{"formula": "MnFe₂MgN", "sg": "P4/mmm, No. 123", "case": "biaxially strained by -1% in the (001) plane", "xc": "LDA+SOC", "net moment [μB per atom]": 0.57}
{"formula": "Nb₂TiMo", "sg": "P4/mmm, No. 123", "case": "uniaxial [001] strain of -0.5%", "xc": "r2SCAN", "lattice constant a [Å]": 3.218, "lattice constant c [Å]": 6.594, "density [g/cm³]": 8.014, "mean distance to the nearest neighbour [Å]": 2.786, "shortest distance from Ti to its first shell of neighbours [Å]": 2.861, "longest distance from Ti to its first shell of neighbours [Å]": 3.297}
{"formula": "Zr₂Ti₅C₃N₄", "sg": "R3m, No. 160", "xc": "PBEsol", "energy of formation [eV per atom]": -1.48}
{"formula": "Ag3Cd2AsO6", "sg": "C2/m", "xc": "HSE06", "volume [Å³ per atom]": 14.1}
{"formula": "PtPd₃Ni₄", "sg": "I4/mmm, No. 139", "case": "biaxially strained by +3% in the (001) plane", "xc": "PBEsol", "lattice constant a [Å]": 3.884, "lattice constant c [Å]": 13.62, "density [g/cm³]": 12.11, "mean distance to the nearest neighbour [Å]": 2.581, "shortest distance from Pd to its first shell of neighbours [Å]": 2.581, "longest distance from Pd to its first shell of neighbours [Å]": 2.746}
{"formula": "TiCo₂IrSi₅", "sg": "P3m1, No. 156", "case": "(0001) biaxial strain, ε∥ = +1%, ε⊥ = 0", "xc": "LDA", "density of states within about 0.2 eV of the Fermi level [states/eV per atom]": 0.554}
{"formula": "Ti₄Co₃Ni", "sg": "Amm2, No. 38", "xc": "HSE06", "density of states within about 0.2 eV of the Fermi level [states/eV per atom]": 0.407}
{"formula": "CdZnSeTe", "sg": "R3m", "xc": "evGW@r2SCAN", "calculated band gap [eV]": 1.06}
{"formula": "Fe₂Co₃PtNi₂", "sg": "Cmmm, No. 65", "xc": "PBEsol", "volume [Å³ per atom]": 11.3}
{"formula": "MgSc2SiO6", "sg": "R-3", "xc": "SevenNet-0 (machine-learned potential)", "shear modulus (Hill average) [GPa]": 87.16, "Young's modulus (Hill average) [GPa]": 222.1, "elastic constant C11 [GPa]": 325.7, "elastic constant C12 [GPa]": 136.3, "elastic constant C13 [GPa]": 72.68, "elastic constant C33 [GPa]": 277.0}
{"formula": "CsZnCdBO3Cl2", "sg": "R3", "case": "at 0.5 GPa", "xc": "HSE06", "calculated band gap [eV]": 4.82}
{"formula": "ordered Hg₀.₂Zn₀.₈S₀.₂Se₀.₈", "sg": "R3m, No. 160", "xc": "Stillinger-Weber (force field)", "bulk modulus [GPa]": 65}